First-principles data

crystal	symmetry	system	method	result
Mg4MnCd3S4Te4	#8	+4.5% [010] uniaxial strain, lateral dimensions fixed	TASK	largest spin moment on one atom 4.573 μB
C5H13Cl3N2Mn	#4	-	PBEsol+SOC	largest spin moment on one atom 4.330 μB; largest orbital moment on one atom, in size 0.004 μB
Mo2VSe2Te4	P3m1	-1% biaxial strain in the (0001) plane	revTPSS	largest spin moment on one atom 1.011 μB
GdSCl	#129	-	hybrid DFT (HSE06)	largest spin moment on one atom 6.866 μB
Na2MnSnTe4	#81	-	PBEsol+SOC	largest spin moment on one atom 4.030 μB; largest orbital moment on one atom, in size 0.049 μB
SrCuO2	#63	+1% uniaxial strain parallel to [010]	hybrid DFT (HSE06)	largest spin moment on one atom 0.716 μB; energy relative to the unstrained cell 0.537 meV/atom; uniaxial stress, positive in tension 1.246 GPa
Y6IrS12	R-3	-	hybrid DFT (HSE06)	largest spin moment on one atom 1.041 μB
Sr4Co6WO16	#42	-	DFT (r2SCAN)	largest spin moment on one atom 2.730 μB